crystal; space group; system; method; remark; result
WRh₃; P6₃/mmc; gold atom occupying a tungsten lattice site (Au_{W}), 1 in 6; OFR2; -; density of states within about 0.4 eV of the Fermi energy 0.869 states/eV per atom
Ba₂Ag₄SnGe₃; P4̄m2; neutral tin monovacancy (V_{Sn}), 40-atom cell; DFT-PBEsol; -; density of states within about 0.4 eV of the Fermi energy 0.506 states/eV per atom
CoNi₅; Amm2; iron atom occupying a nickel lattice site (Fe_{Ni}) (site 5 of 5), 1 in 30; DFT-r2SCAN; -; "density of states within about 0.4 eV of the Fermi energy 1.157 states/eV per atom; spin polarisation of the electronic states near the Fermi level -74.66 %; net magnetic moment of the simulation cell (spin only) 34.67 μ_B; maximum local spin moment 3.122 μ_B"
La3Pd4Zn4; C2/m; -; BLYP; -; density of states within about 0.4 eV of the Fermi energy 0.552 states/eV per atom
Sc3Ir3Ge2Si; P31m; -; WC; -; density of states within about 0.4 eV of the Fermi energy 0.346 states/eV per atom
Ti₂PdSi₂; P4/mbm; neutral silicon monovacancy (V_{Si}), 30-atom cell; DFT-HSE06; -; density of states within about 0.4 eV of the Fermi energy 0.431 states/eV per atom
Ce3UB3C5; Pmm2; -; MS-B86bl; -; density of states within about 0.4 eV of the Fermi energy 0.810 states/eV per atom
La₆CoZn₂; P6̄2m; -; BEEF-vdW; -; density of states within about 0.4 eV of the Fermi energy 1.315 states/eV per atom
MgScCu₄; F4̄3m; neutral scandium on the magnesium site (Sc_{Mg}), 48-atom cell; N12-SX; -; density of states within about 0.4 eV of the Fermi energy 0.378 states/eV per atom
HfPdNiAl; P6̄m2; -; DFT-HSE06; -; density of states within about 0.4 eV of the Fermi energy 0.425 states/eV per atom
Fe₂Pd₄Ni₅; C2/m; -; DFT-HSE06; doubtful: the cells may be in different spin or electronic states, so their differences needn't come from the stated change; "density of states within about 0.4 eV of the Fermi energy 0.362 states/eV per atom; spin polarisation of the electronic states near the Fermi level -38.37 %"
Sc3Ti5N8; R-3m; -; DFT-HSE06; -; density of states within about 0.4 eV of the Fermi energy 0.280 states/eV per atom
UNi₄Zn; F4̄3m; neutral zinc monovacancy (V_{Zn}), 24-atom cell; DFT-HSE06; -; density of states within about 0.4 eV of the Fermi energy 0.746 states/eV per atom
UFeSi; Pnma; -; DFT-HSE06; -; density of states within about 0.4 eV of the Fermi energy 0.932 states/eV per atom
Nb₈CN₄; P4/mmm; silicon atom occupying a carbon lattice site (Si_{C}), 1 in 4; HSEsol; -; density of states within about 0.4 eV of the Fermi energy 0.505 states/eV per atom
ZnIn₂; Fm3̄m; silver atom occupying an indium lattice site (Ag_{In}), 1 in 16; DFT-PBEsol; doubtful; density of states within about 0.4 eV of the Fermi energy 0.372 states/eV per atom
TiSi; Cmmm; -; BEEF-vdW; -; density of states within about 0.4 eV of the Fermi energy 0.621 states/eV per atom
Ag₃Cu₄; I4mm; zinc atom occupying a copper lattice site (Zn_{Cu}) (site 2 of 4), 12.5% Zn; mBEEF; -; density of states within about 0.4 eV of the Fermi energy 0.286 states/eV per atom
Sr3TiAl2O9; P-3m1; -; WC; doubtful: the average over energy may be far from the value at the Fermi level itself, and can even change the other way; density of states within about 0.4 eV of the Fermi energy 0.545 states/eV per atom
Mg₅Zn₃; P6₃/mcm; -; SCAN+rVV10; -; density of states within about 0.4 eV of the Fermi energy 0.342 states/eV per atom
SrZr₂Pt₂; I4/mmm; -; optB88-vdW; -; density of states within about 0.4 eV of the Fermi energy 0.575 states/eV per atom
Pt₂B; Fddd; neutral platinum self-interstitial (Ptᵢ), 24-atom cell; DFT-HSE06; -; density of states within about 0.4 eV of the Fermi energy 0.279 states/eV per atom
TaW₅Pt₂; P4̄m2; -; DFT-PBEsol; -; "density of states within about 0.4 eV of the Fermi energy 0.942 states/eV per atom; alloy formation enthalpy from the Pm3̄n parent compounds W₃Pt and Ta₃Pt -1.009 meV/atom"
Ta4WSe10; Cm; -; DFT (LDA); -; density of states within about 0.4 eV of the Fermi energy 0.480 states/eV per atom